Crystal	Space group	Functional	Result
La6In2Sb	P-62m	r2SCAN meta-GGA	number of electrons in occupied 5p states per In atom 2.2; band center ε_5p − EF of occupied In states -1.00 eV; number of electrons in occupied 5s states per Sb atom 1.5; band center ε_5s − EF of occupied Sb states -9.48 eV; number of electrons in occupied 5p states per Sb atom 3.6; band center ε_5p − EF of occupied Sb states -2.86 eV
KH2SCl	Pmma	r2SCAN+rVV10	number of electrons in occupied 3p states per K atom 6.0; occupied K 3p band center relative to the valence band maximum -11.68 eV; number of electrons in occupied 1s states per H atom 0.6; occupied H 1s band center relative to the valence band maximum -4.70 eV; number of electrons in occupied 3p states per S atom 4.5; number of electrons in occupied 3p states per Cl atom 5.8
AlPdNiMn	F4̄3m	r2SCAN meta-GGA	number of electrons in occupied 3p states per Al atom 2.6; band center ε_3p − EF of occupied Al states -3.78 eV
SrCoRuO5	C2/c	r2SCAN+U	number of electrons in occupied 3d states per Co atom 6.9; occupied Co 3d band center relative to the valence band maximum -4.89 eV; number of electrons in occupied 4d states per Ru atom 5.5; occupied Ru 4d band center relative to the valence band maximum -4.59 eV; number of electrons in occupied 2p states per O atom 5.0; occupied O 2p band center relative to the valence band maximum -3.44 eV
Fe₃YBa₄O₁₂	P1̄	r2SCAN+U	number of electrons in occupied 2p states per O atom 5.1; occupied O 2p band center relative to the valence band maximum -2.63 eV
Pd4Cu3Te	Fmmm	r2SCAN meta-GGA	number of electrons in occupied 5p states per Te atom 4.0; band center ε_5p − EF of occupied Te states -5.64 eV
AuRh₂Nb₃	P4/mmm	r2SCAN meta-GGA	number of electrons in occupied 4d states per Nb atom 4.2; band center ε_4d − EF of occupied Nb states -2.33 eV; number of electrons in occupied 4d states per Rh atom 8.2; band center ε_4d − EF of occupied Rh states -3.02 eV; number of electrons in occupied 5d states per Au atom 9.5; band center ε_5d − EF of occupied Au states -5.35 eV
GaIrNb₂	Pmmm	r2SCAN meta-GGA	number of electrons in occupied 4p states per Ga atom 2.3; band center ε_4p − EF of occupied Ga states -3.45 eV
CoNaRbBr₄	P2₁/m	r2SCAN+U+rVV10	number of electrons in occupied 4p states per Rb atom 6.0; occupied Rb 4p band center relative to the valence band maximum -9.35 eV; number of electrons in occupied 3d states per Co atom 7.3; occupied Co 3d band center relative to the valence band maximum -3.00 eV; number of electrons in occupied 4p states per Br atom 5.6; occupied Br 4p band center relative to the valence band maximum -1.34 eV
Rb2CdGeI6	R-3	r2SCAN+rVV10	number of electrons in occupied 4p states per Rb atom 6.0; occupied Rb 4p band center relative to the valence band maximum -10.44 eV; number of electrons in occupied 4d states per Cd atom 10; occupied Cd 4d band center relative to the valence band maximum -8.36 eV; number of electrons in occupied 4s states per Ge atom 1.9; occupied Ge 4s band center relative to the valence band maximum -6.61 eV
cubic SiP₂O₇	Pa3̄	r2SCAN meta-GGA	number of electrons in occupied 3p states per Si atom 1.0; occupied Si 3p band center relative to the valence band maximum -7.59 eV; number of electrons in occupied 3p states per P atom 1.1; occupied P 3p band center relative to the valence band maximum -6.26 eV; number of electrons in occupied 2p states per O atom 5.1; occupied O 2p band center relative to the valence band maximum -3.41 eV
C₂H₉GeNO	Pnma	r2SCAN+rVV10	number of electrons in occupied 4p states per Ge atom 2.1; occupied Ge 4p band center relative to the valence band maximum -3.98 eV; number of electrons in occupied 2p states per C atom 3.1; occupied C 2p band center relative to the valence band maximum -5.58 eV; number of electrons in occupied 2p states per O atom 4.6; occupied O 2p band center relative to the valence band maximum -3.82 eV